Formula & Symmetry & System & Functional & Result \\
\hline
InAl7N8 & Pm & - & r2SCAN meta-GGA & cell length a 5.479 Å; cell length b 3.153 Å; unit cell dimension c 10.19 Å \\
CuClI & P-1 & - & GGA-PBEsol & cell length a 4.121 Å; cell length b 6.439 Å; unit cell dimension c 6.598 Å; mass density 4.879 g/cm^3; nearest-neighbor distance averaged over all atoms 2.349 Å; minimum nearest-neighbour distance 2.259 Å \\
Al4Zr2C5 & R-3m & point defect In_{Al} (site 2 of 2), with 8.33% indium & r2SCAN meta-GGA & cell length a 3.356 Å; unit cell dimension c 41.42 Å; average distance from the dopant site to its 4 nearest neighbors 2.242 Å; change in cell volume per atom 1.945 % \\
TaFePd14 & P4/mmm & In substituting for Pd (site 4 of 5), 1 in 28 & r2SCAN meta-GGA & cell length a 5.618 Å; unit cell dimension c 7.642 Å; average distance from the dopant site to its 12 nearest neighbors 2.778 Å; change in cell volume per atom 1.157 % \\
Ba3Sr4O7 & Immm & P substituting for O (site 4 of 4), 1 in 14 & HSE06 hybrid DFT & cell length a 3.821 Å; cell length b 5.353 Å; unit cell dimension c 27.18 Å; average distance from the dopant site to its 6 nearest neighbors 2.956 Å; change in cell volume per atom 5.122 % \\
HfPt3Se5Te3 & P3m1 & point defect As_{Te} (site 2 of 3), 1/9 substitution & r2SCAN+D3(BJ) & cell length a 3.815 Å; unit cell dimension c 22.05 Å; average distance from the dopant site to its 3 nearest neighbors 2.608 Å; change in cell volume per atom -1.610 % \\
Cr3Si-type Nb3Al & - & point defect Ag_{Nb}, 1/24 substitution & r2SCAN meta-GGA & cell length a 5.181 Å; average distance from the dopant site to its 14 nearest neighbors 3.041 Å; change in cell volume per atom -0.086 % \\
Ti4VCrN6 & C2/m & - & r2SCAN meta-GGA & cell length a 15.35 Å; cell length b 2.979 Å; unit cell dimension c 5.203 Å \\
Cd5Hg3Se4Te4 & Pm & Zn substituting for Hg (site 1 of 3), 1 in 6 & r2SCAN meta-GGA & cell length a 7.332 Å; cell length b 4.478 Å; unit cell dimension c 15.45 Å; average distance from the dopant site to its 4 nearest neighbors 2.559 Å; change in cell volume per atom -1.529 % \\
IrIn2 & Fm-3m & - & r2SCAN meta-GGA & cell length a 6.354 Å; mass density 10.92 g/cm^3; nearest-neighbor distance averaged over all atoms 2.751 Å; average bond length from Ir to its 8 closest atoms 2.751 Å \\
LaAlOSe2 & C2/m & - & GGA-PBEsol & cell length a 11.45 Å; cell length b 3.875 Å; unit cell dimension c 8.398 Å; mass density 6.060 g/cm^3; nearest-neighbor distance averaged over all atoms 2.322 Å; angle β between the conventional lattice vectors a and c 90.47 degrees \\
AgSnBi & F-43m & point defect Au_{Ag}, with 25% gold & r2SCAN meta-GGA & cell length a 6.902 Å; average distance from the dopant site to its 8 nearest neighbors 2.959 Å; change in cell volume per atom -0.110 % \\